With a calculation of effective masses (r²SCAN on HSE06+D3's structure, without spin-orbit coupling), we obtain for KHTe (space group #61) an absolute CBM offset between spin channels of 0.00 eV, an energy separation to the next conduction band at the CBM of 0.21 eV, a minimum splitting between the top two valence bands near the VBM of 0.00 eV, a hole effective mass in the lightest direction of 0.76 m_e, a m$_{h}$* along the heaviest direction of 3.35 m_e and a depth of the highest opposite-spin valence state below the valence band maximum of 0.00 eV.
Calculations on NbTi$_{6}$N$_{7}$ (space group #148) (NSP calculation) with r2SCAN meta-GGA yield a volumetric mass density of 5.87 g/cm³, a cohesive energy (E$_{coh}$) of 6.68 eV per atom and a DOS at E$_{F}$ of 0.394 per eV per atom.
With anisotropic Eliashberg theory in r²SCAN, we obtain for Nb$_{3}$Li$_{2}$O$_{6}$ (space group #193) (spin-orbit: if heavy) a superconducting transition temperature from anisotropic Eliashberg theory in r2SCAN, including any correction for spin-orbit coupling of 8.8 K.
Calculations on the (010) surface of Ni2Pt (space group Immm) with r2SCAN meta-GGA yield a workfunction of 4.30 eV.